Simulation summary

r²SCAN on HSE06 geometries predicts that Fe on the Hf site in monoclinic HfO2 (No. 14) (charge -1, spin 5/2, about C1 symmetry, nucleus: Fe with 6 O at 1.96 to 2.30 Å, part of the defect and with the most spin) (remark: transition-metal guests' couplings missed their lab check; the orbital term is left out, and may be large) has a ⁵⁷Fe isotropic HFC constant of -17.0 MHz and an iron-57 axial hyperfine constant (A∥ − A_iso)/2 of 0.08 MHz.

PBEsol on HSE06 geometries gives a Fe–In defect pair (Fe(i)–In(Si)) in diamond cubic Si (charge 0, spin 3/2, about C2v symmetry, nucleus: Fe with 9 Si at 2.42 to 2.81 Å and 1 In at 2.74 Å, part of the defect and with the most spin) (remark: transition-metal guests' couplings missed their lab check; the orbital term is left out, and may be large) a ⁵⁷Fe isotropic HFC constant of -9.53 MHz and an iron-57 axial hyperfine constant (A∥ − A_iso)/2 of -1.29 MHz.